crystal, case, theory, remark, result
ZnSe (space group F-43m) doped with Al to 1.4×10²¹ cm⁻³ (6.25% substitution of Zn), "periodic charge-neutral doping, pristine r2SCAN lattice constants, SOC not included", HSE06 on r2SCAN geometries, not checked against measurements, number of free electrons per dopant 1; calculated band gap of the undoped host 2.377 eV
ZnSe (F-43m) with I on 1.56% of the Se sites (3.4×10²⁰ cm⁻³), "periodic array of neutral dopants, at the undoped r2SCAN lattice, no spin-orbit coupling", TASK on r2SCAN geometries, not checked against measurements, number of free electrons per dopant 1
cubic BN (F-43m) with O at 6.25% of the N positions and a dopant density of 5.3 × 10²¹ /cm³, "periodic charge-neutral doping, pristine r2SCAN lattice constants, SOC not included", r²SCAN, not checked against measurements, number of free electrons per dopant 1